Calculations on Bi₂BrI₂PTe₃ [Cm] with rev-vdW-DF2 yield a magnetization M of 0.00 μB/atom.
Calculations on titanium dioxide [C2/m] with r2SCAN yield an enthalpy of formation of -3.27 eV/atom. In experiments on TiO2 (rutile, P42/mnm), the formation enthalpy is -218 kcal/mol, or -3.15 eV/atom.
With r2SCAN+U, we obtain for manganese sulfide [P6₃/mmc] a G of 39 GPa and an E-modulus of 101 GPa.
With HSE06, we obtain for Ra₂Pb intermetallic [Pnma] a cell volume per atom of 50.2 A^3/atom.